| crystal | symmetry | system | functional | result |
|---|---|---|---|---|
| MAX-phase Ti$_2$GaN | - | Hf on the Ti site, site fraction 1/16 | v2-sregTM | density of states within about 0.4 eV of the Fermi level 0.429 states/eV per atom |
| Sc$_2$ZrGaN | No. 123 | - | optB86b-vdW | density of states within about 0.4 eV of the Fermi level 0.524 states/eV per atom |
| Ca$_2$Au$_4$Ga$_3$Sn | No. 21 | Zn on the Au site (site 3 of 3), site fraction 1/12 | r²SCAN | density of states within about 0.4 eV of the Fermi level 0.377 states/eV per atom |
| Cs$_2$Li$_4$AsSb | No. 25 | neutral O in an interstitial position, supercell size: 32 atoms | HSE | calculated widest gap near the Fermi level 1.434 eV; calculated gap between filled and empty levels 1.434 eV |
| Ta$_4$WC$_2$N$_3$ | No. 156 | neutral N antisite on the C site (next to 6 Ta), 40-atom supercell, elemental reference states | r2SCAN+SOC | defect formation energy -2.02 eV |
| AgInSe$_2$ | No. 166 | Pb on the Ag site, dopant: Pb, 25% | GGA-PBEsol | density of states within about 0.4 eV of the Fermi level 0.164 states/eV per atom |
| MgHgSi2P4 | I-4 | Ag substituting for Hg, 1 in 5 | r²SCAN | lattice constant a 5.689 Å; lattice constant c 10.31 Å; mean distance from the doped site to its 4 nearest neighbours 2.502 Å; change in volume per atom -0.567 % |
| Ti4CO5 | C2/m | - | DFT-LDA | energy of formation -2.84 eV per atom |